| Formula | System | Functional | Remark | Magnetization integrated over the atomic spheres of the SO2 at 20.04 fs [μB] | Magnetization integrated over the atomic spheres of the SO2 at 44.04 fs [μB] | Magnetization integrated over the atomic spheres of the SO2 at 80.04 fs [μB] | Magnetization integrated over the atomic spheres of the SO2 at 266.04 fs [μB] | Magnetization integrated over the atomic spheres of the SO2 at 401.03 fs [μB] | Magnetization integrated over the atomic spheres of the SO2 at 452.03 fs [μB] |
|---|---|---|---|---|---|---|---|---|---|
| monolayer of MoS2, then modified (S replaced by 2 O: 2.9 per nm²) | recoil ejection of SO2 from the surface, kick along the outward normal to the group SO2 as a whole with ligands that it shared with its neighbours, which has 1 S-O and 1 O-Mo bonds to the surface and whose S lies 0.87 Å below the highest atom, 1.40 nm² cell at 0 K, one trajectory after a recoil of 2.577 eV | r2SCAN molecular dynamics | may be off, as the trajectory didn't conserve energy well | 0.02 | 0.01 | 0.13 | 0.58 | 0.00 | 0.00 |